DFT results

When the F(O)-S(O) complex in monoclinic HfO2 in P2_1/c, monoclinic (charge state -1, at the O site coordinated by 3 Hf at 2.04–2.14 Å) is calculated with DFT (r2SCAN) (remark: such values missed their lab check), the initial-state chemical shift of the oxygen 1s binding energy for one atom 2.4 Å from the centre of the defect, referenced to the perfect lattice is 0.02 eV, the initial-state chemical shift of the oxygen 1s binding energy for one atom 3.1 Å from the centre of the defect, referenced to the perfect lattice is 0.02 eV, the initial-state chemical shift of the oxygen 1s binding energy for one atom 3.2 Å from the centre of the defect, referenced to the perfect lattice is -0.41 eV, the initial-state chemical shift of the oxygen 1s binding energy for one atom 3.3 Å from the centre of the defect, referenced to the perfect lattice is -0.40 eV, the initial-state chemical shift of the oxygen 1s binding energy for one atom 3.4 Å from the centre of the defect, referenced to the perfect lattice is 0.08 eV and the initial-state chemical shift of the oxygen 1s binding energy for one atom 3.7 Å from the centre of the defect, referenced to the perfect lattice is 0.02 eV.